Simulation summary

pristine RuAl(110), surface Ru atom (bonded to 6 Al and 4 Ru, and to Si of the adsorbate; 0.1 Å above the adsorbate-free surface's top heavy atom; one of 2 alike) beside intact adsorbed SiF2, coverage 1.00 per nm² by r²SCAN+rVV10 → min. Ru-Al bond distance 2.57 Å, largest bond length d(Ru–Al) 2.64 Å, d_min(Ru–Ru) 2.87 Å, Ru-Ru bond length (max) 3.07 Å, Ru–Si(ads) bond length 2.36 Å